r²SCAN+rVV10 gives hexagonal NbSnS4 in P-6m2 a calculated electronic band gap of 0.00 eV.
PBE gives trigonal SrAs2O6 in P-31m an average volume per atom of 13.0 Å3/atom.
MACE-MPA-0 (machine-learned potential) predicts that tetragonal SrCu2O2 in I4_1/amd (+1.6% biaxial strain parallel to (001)) has an average volume per atom of 15.4 Å3/atom.
r2SCAN predicts that HfTiN in Pmn21 (-0.8% uniaxial strain along [010]) has an average volume per atom of 13.8 Å3/atom.
r2SCAN gives Na3OBr in Pm-3m a hole effective mass (harmonic mean over directions) of 1.672 m_e.
PBEsol gives trigonal Ca2SbCl in P3m1 a ΔHf of -1.48 eV per atom.
r2SCAN predicts that monoclinic Mg2CdZn5O8 in Cm has a hole effective mass (harmonic mean over directions) of 0.893 m_e.
PBEsol gives tetragonal TlScF4 in P4/mmm (uniaxial strain ∥ [001]: +3%) a lattice parameter a of 3.985 Å, a length of lattice vector c of 6.833 Å, a calculated density of 4.977 g/cm³, an average nearest-neighbor distance of 2.188 Å, a shortest Sc–neighbor distance in the first coordination shell of 1.993 Å and a largest Sc–ligand distance in the first coordination shell of 1.999 Å.
Measurements on unstrained SiC (8H, P63mc) find a band gap of 2.86 eV (indirect, exciton gap). GFN1-xTB (tight binding) predicts that 8H-SiC in P6_3mc (+0.75% biaxial strain parallel to (0001)) has a calculated electronic band gap of 2.16 eV.
Experimentally, unstrained BaTiO3 (P4mm) has a smallest direct gap of 3.05 eV (298 K, optical absorption). PBEsol0 predicts that rhombohedral BaTiO3 in R3m (+3% biaxial strain parallel to (0001)) has a calculated direct gap Eg,dir of 5.141 eV.
WC gives Cs4BiTaCl12 in R-3m (+1% biaxial strain in the (0001) plane) (remark: doubtful) an electron effective mass m* of 4.46 m_e.
r2SCAN predicts that tetragonal Ba2RuSnO6 in P4/mmm (remark: doubtful: it includes the strain energy of another functional's geometry) has a ΔHf of -2.22 eV per atom.
When MnPt3 (Pm-3m) is measured, the ordered moment is 3.6 μB (for Mn). optB88-vdW predicts that L12 MnPt3 in Pm-3m has a second-order elastic constant C44 of 110.6 GPa and a maximum local spin moment of 3.887 μ_B.
PBE predicts that ScBiAlInO6 in R3 has a ΔHf of -2.18 eV per atom.
PBE gives cubic BaSrNiSbO6 in F-43m (constrained to the BaSrNiBiO6 lattice) a calculated electronic band gap of 0.00 eV.
In experiments on SiO2 (amorphous), the electron mass is 0.5 m_e (film, tunnelling effective mass, thermally grown thin oxide, Fowler-Nordheim tunnelling). r2SCAN predicts that orthorhombic SiO2 in Imma has an electron effective mass m* of 0.63 m_e.